Compound & System & Method & Remark & Result \\
\hline
bare Mo(110) & surface Mo atom (bonded to 10 Mo, and to Zn and C of the adsorbate; 0.1 Å above the adsorbate-free surface's top heavy atom) beside intact adsorbed ZnMe2, coverage 0.89 per nm² & r2SCAN on r2SCAN+rVV10 geometries & at best metastable, as a reacted form is lower & Bader effective charge of molybdenum in the ground state 0.12 e; final-state Bader charge of Mo, including the core-hole charge -0.33 e \\
manganese at the coincidence-lattice interface between Ru(0001) and the N-terminated (0001) face of WC-type TaN & one solute atom per 1.01 nm², with TaN strained 2.2% and 2.2% to fit a 16:13 surface-cell match at 13.9° rotation & r²SCAN & this method missed its lab check; an idealized interface, with no sites tried inside the TaN; the fracture surfaces are metastable & free-surface minus interface segregation energy per solute atom (Rice-Wang, negative = embrittling), with the solute on the Ru fracture surface 0.45 eV; W$_{sep}$(segregated) − W$_{sep}$(clean), solute on the Ru free surface 0.07 J m-2 \\
Ru(0001) covered by a quarter monolayer of hcp-hollow O in a (2×2) structure & band of the rock of CH3 bonded to Si (mixed with the antisymmetric Si-C stretch of CH3 bonded to Si; the 2nd highest in wavenumber of 3 such; 2 modes per cell) at the reacting site after the step SiMe3(NMe2) → SiMe3* + NMe2*, 1.0 nm² surface cell & rev-vdW-DF2 & not checked against measurements; the product may have lower forms & infrared intensity per cell for polarization perpendicular to the surface 0.3 km/mol \\
otherwise adsorbate-free InAs(110) surface & reaction SH* → S* + H* (decomposition of an adsorbed fragment; the group's H moves to a surface As atom that is three or more bonds from its site, and its S atom bonds to a surface In atom that is two bonds from its site) at two bonded surface atoms (In-SH and As-H), 1.57 nm² supercell & rev-vdW-DF2//r2SCAN+rVV10 & not checked against measurements & reaction energy (negative = exothermic) 0.83 eV; reaction energy for forming the product at the most favourable site found 0.69 eV \\